Computed values

C2N2 (space group Pbca, No. 61), (001) in-plane biaxial strain of +2%, no out-of-plane cell relaxation | evGW@r2SCAN | calculated Eg^dir 10.14 eV